Within DFT-HSE06, a Tc-for-Ti substitution in rutile TiO2 [P4_2/mnm, no. 136] (charge +1, spin 1, about C2 symmetry, nucleus: Ti with 6 O at 1.91 to 2.07 Å, 3.63 Å from the atom with the most spin, mean of 2 alike) (remark: not checked against measurements) is found to have a CQ(⁴⁷Ti) of -22.9 MHz and a η of 0.68.
Interstitial Ti in diamond cubic Si [Fd-3m] (charge 0, spin 1, about C3v symmetry, nucleus: Ti with 10 Si at 2.43 to 2.78 Å, part of the defect and with the most spin) was studied in DD-PBE0 on HSE06 geometries (remark: not checked against measurements; the ground state is unsure), where its CQ(⁴⁷Ti) equals -6.94 MHz.
A complex of an Al-for-Si substitution and a Ti-for-Hf substitution in zircon-type HfSiO4 (charge +2, spin 3/2, about C1 symmetry, nucleus: Ti with 7 O at 1.93 to 2.30 Å, part of the defect, 4.64 Å from the atom with the most spin) was studied in DFT-HSE06 (remark: not checked against measurements; the sign means little, as η is near 1), where its CQ(⁴⁷Ti) equals -35.2 MHz and its η equals 0.93.
A Ti-for-Ga substitution in GaP (charge 0, spin 1/2, about D2 symmetry, nucleus: Ti with 4 P at 2.42 to 2.43 Å, part of the defect and with the most spin) was studied in r²SCAN on HSE06 geometries (remark: not checked against measurements), where its CQ(⁴⁷Ti) equals 31.5 MHz.
Within DD-PBE0 on HSE06 geometries, a complex of a Na-for-Mg substitution and a Ti-for-Mg substitution in MgO (charge -1, spin 1, about C2v symmetry, nucleus: Ti with 6 O at 2.13 to 2.20 Å, part of the defect and with the most spin) (remark: not checked against measurements) is found to have a CQ(⁴⁷Ti) of -38.4 MHz.
Within DFT-HSE06, a complex of a N-for-O substitution and a Ti-for-Hf substitution in ordered Hf0.5Zr0.5O2 [Pc, no. 7] (polar orthorhombic phase, Hf and Zr in alternate (001) planes, charge 0, spin 1/2, on the O site with 2 Hf and 1 Zr at a mean 2.11 Å, about C1 symmetry, nucleus: Ti with 1 N at 1.94 Å and 6 O at 2.02 to 2.32 Å, part of the defect, 1.94 Å from the atom with the most spin) (remark: not checked against measurements; this charge is never the stable one) is found to have a CQ(⁴⁷Ti) of 32.1 MHz and a η of 0.83.
A complex of a Si-for-Hf substitution and a Ti-for-Hf substitution in m-HfO2 (charge +1, spin 1/2, about C1 symmetry, nucleus: Ti with 6 O at 1.81 to 2.28 Å, part of the defect, 3.16 Å from the atom with the most spin) was studied in r²SCAN on HSE06 geometries (remark: not checked against measurements; a lower, rearranged state exists), where its CQ(⁴⁷Ti) equals 32.5 MHz.
Within r²SCAN on HSE06 geometries, a complex of a C-for-O substitution and a Ti-for-Zr substitution in monoclinic ZrO2 (charge +1, spin 1/2, on the O site with 3 Zr at a mean 2.09 Å, about C1 symmetry, nucleus: Ti with 1 C at 1.97 Å and 6 O at 1.98 to 2.28 Å, part of the defect, 1.97 Å from the atom with the most spin) (remark: not checked against measurements; this charge is never the stable one; the sign means little, as η is near 1) is found to have a CQ(⁴⁷Ti) of 31.1 MHz.